formula, symmetry, system, method, density of states within about 0.4 eV of the Fermi level [states/eV per atom]
AgTeF6, P-31c, "fluorine-site chlorine, substitution level 1/24", DFT-HSE06, 0.171